## tetragonal InAu₂Sb (No. 123), (1 1 0) surface plane, slab thickness = 11.2 Å
HISS results
DOS within ~0.2 eV of EF: 0.337 states/eV per atom